First-principles data

Crystal  Space group  Case  Method  Highest spin moment of any atom [μB]
trigonal ordered Cd₀.₅Zn₀.₅Te  P3m1, no. 156  thallium dopant on a cadmium site (TlCd), 1-in-9 replacement  HSE06  0.166